DFT results

[r2SCAN] orthorhombic scandium copper silicide ScCu2Si [Cmcm], point defect As_Si, 1 in every 8 substituted: lattice constant a = 3.855 Å, lattice constant b = 9.465 Å, lattice constant c = 6.390 Å, mean distance from the doped site to its 9 nearest neighbours = 2.588 Å, change in volume per atom = 0.609 %